First-principles data

crystal, space group, functional, D_calc [g/cc], energy relative to competing phases [meV atom⁻¹], energy of cohesion [eV/atom]
monoclinic Ga2TeF4, P21, r²SCAN+rVV10, 4.95, 56, 4.01